Calculated properties

Within mBJ, AuGaLiSc (F-43m) is found to have an effective mass of electrons of 0.95 mₑ.
Within DFT-HSE06, H4KPt2Rb3 (P-4m2) is found to have a calculated VBM–CBM gap of 2.80 eV.
GeSi9 (I-4) was studied in DFT-PBEsol (remark: doubtful), where its effective mass of electrons equals 0.26 mₑ.
Within MACE-MPA-0 (machine-learned potential), AuBO2 (Cc) (remark: without LO-TO splitting) is found to have a maximum zone-center phonon frequency (no LO-TO splitting) of 1269 cm⁻¹.
Pb2SnBr6 (R-3m) (at 2 GPa) was studied in r2SCAN+rVV10, where its min. optical phonon freq. at Γ (imag. as negative) equals 22.70 cm⁻¹.
Within r2SCAN+D3(BJ), Br4PbZn (P2/m) is found to have a volume per atom of 30.1 A^3/atom.
Ba2Pd2SeTe (C2/m) was studied in r2SCAN+SOC (remark: doubtful: it includes the strain energy of another functional's geometry), where its formation energy per atom equals -1.38 eV per atom.
Within DFT-r2SCAN, AuIn4Pd (P4/mmm) is found to have a N(E) within ~0.2 eV of EF of 0.315 states/eV per atom, a ħω_p (directional average) of 7.576 eV, an intraband plasma energy for polarisation parallel to the basal plane of 7.653 eV, a c-axis Drude plasma frequency of 7.419 eV, a directionally averaged resistivity–mean free path product of 10.79 10⁻¹⁶ Ω m² and a basal-plane ρλ of 10.60 10⁻¹⁶ Ω m².
Within DFT-HSE06, CGe2Si5 (I-42m) ([110], [001] shear strain component = +2.25%) is found to have a mean nearest-neighbour distance of 2.101 Å, a shortest C–neighbor distance in the first coordination shell of 1.939 Å and a first-shell C bond distance (max.) of 1.957 Å.
Au2CaLa (Fm-3m) was studied in DFT-PBEsol, where its bulk resistivity at room temperature equals 22.5 μΩ·cm.
MgScSi2 (P4/mmm) (on the lattice of MgScGe2) was studied in r2SCAN+D3(BJ)-ATM (remark: doubtful), where its average vF equals 6.325 10⁵ m/s.
Mo2RuIr5Al4 (I4/mmm) was studied in DFT-r2SCAN, where its volume per atom equals 13.8 A^3/atom.
PdTi5 (Cmmm) (+1% axial strain in the [100] direction) was studied in LDA (VWN), where its N(E) within ~0.2 eV of EF equals 1.431 states/eV per atom.
Within rev-vdW-DF2, PdTe2 (Pnnm) is found to have a N(E) within ~0.2 eV of EF of 0.535 states/eV per atom.
Within DFT-PBEsol, Co5In3 (Im-3m) is found to have a volume per atom of 13.7 A^3/atom.
Ga2HfZr3 (Fmm2) was studied in MACE-MPA-0 (machine-learned potential), where its volume per atom equals 20.1 A^3/atom.
Within PET-OMAD-S (machine-learned potential), AlGaSb2 (P2_1/m) is found to have a B0 of 46 GPa.
Within DFT-r2SCAN, HfMnRuTi (P4mm) is found to have a N(E) within ~0.2 eV of EF of 0.548 states/eV per atom, an average vF of 4.413 10⁵ m/s, a spin polarization ratio near the Fermi energy of -59.44 % and a largest atomic spin magnetic moment of 1.561 μB.
Within DFT-HSE06, CSi3 (P-3m1) (+3% axial strain in the [11-20] direction) is found to have a N(E) within ~0.2 eV of EF of 0.099 states/eV per atom, an E_strain of 6.737 meV per atom and a stress along the uniaxial loading direction (positive for tension) of 5.183 GPa.
RbBr3 (P-1) (on the lattice of KBr3) was studied in DFT-PBEsol, where its min. optical phonon freq. at Γ (imag. as negative) equals 16.49 cm⁻¹.
Within PET-OMAD-S+D3(BJ) (machine-learned potential), CdHgSeTe3Zn2 (Cm) (biaxial ε∥ = -1%, (001) plane) (remark: without LO-TO splitting) is found to have a maximum zone-center phonon frequency (no LO-TO splitting) of 208 cm⁻¹.
NbMo4Pt2Rh (P-4m2) was studied in DFT-PBEsol (remark: without LO-TO splitting), where its maximum zone-center phonon frequency (no LO-TO splitting) equals 258 cm⁻¹.
K2Pt3Te4 (Fmmm) was studied in DFT-r2SCAN, where its formation energy per atom equals -0.68 eV per atom.
AlIrMo2Ru4 (R-3m) was studied in DFT-r2SCAN, where its calculated VBM–CBM gap equals 0.00 eV.